{"formula": "NaMo3S3", "sg": "P6_3/m, no. 176", "case": "(0001)-oriented surface, 6.6-Å-thick slab", "xc": "SevenNet-0+D3(BJ) (machine-learned potential)", "surface energy [J/m^2]": 1.27}
{"formula": "tantalum phosphide (TaP)", "sg": "P-6m2, no. 187", "case": "(11-20)-oriented surface, 11.5-Å-thick slab", "xc": "WC", "remark": "doubtful: it includes the strain energy of another functional's geometry", "surface energy [J/m^2]": 2.84}
{"formula": "nickel monoaluminide (NiAl)", "sg": "R-3m, no. 166", "case": "(10-10)-oriented surface, 6.3-Å-thick slab", "xc": "MACE-MPA-0 (machine-learned potential)", "surface energy [J/m^2]": 1.40}
{"formula": "Hg5Se4Te", "sg": "I-4m2", "case": "(100) surface, 4.4 Å film", "xc": "PBEsol+D3", "surface energy [J/m^2]": 0.36}
{"formula": "MoCo2B4", "sg": "Immm, no. 71", "case": "(001)-oriented surface, 12.4-Å-thick slab", "xc": "MACE-MPA-0 (machine-learned potential)", "surface energy [J/m^2]": 2.52}
{"formula": "TiHfCN", "sg": "R3m, no. 160", "case": "(11-20)-oriented surface, 9.4-Å-thick slab", "xc": "PET-OMAD-S (machine-learned potential)", "surface energy [J/m^2]": 3.34}
{"formula": "Mg2CdHg2S2Te3", "sg": "Cm, no. 8", "case": "(010)-oriented surface, 6.5-Å-thick slab", "xc": "LDA", "surface energy [J/m^2]": 0.39}
{"formula": "ordered Mg0.5Zn0.5O", "sg": "Cm, no. 8", "case": "(010)-oriented surface, 6.5-Å-thick slab", "xc": "GGA-PBEsol", "surface energy [J/m^2]": 1.25}
{"formula": "GdPd2P2", "sg": "I4/mmm, no. 139", "case": "(100)-oriented surface, 6.2-Å-thick slab", "xc": "GGA-PBE", "surface energy [J/m^2]": 1.16}
{"formula": "ordered Cd0.6Hg0.4Te", "sg": "I-4m2, no. 119", "case": "(100)-oriented surface, 4.6-Å-thick slab", "xc": "PBE+D4", "remark": "doubtful: it includes the strain energy of another functional's geometry", "surface energy [J/m^2]": 0.29}
{"formula": "W2MoSi6", "sg": "C222, no. 21", "case": "(001)-oriented surface, 6.6-Å-thick slab", "xc": "GGA-PBEsol", "remark": "doubtful: it includes the strain energy of another functional's geometry", "surface energy [J/m^2]": 2.43}
{"formula": "BaFe2S4", "sg": "I4/m, no. 87", "case": "(100)-oriented surface, 3.6-Å-thick slab", "xc": "PET-OMat-S (machine-learned potential)", "surface energy [J/m^2]": 0.24}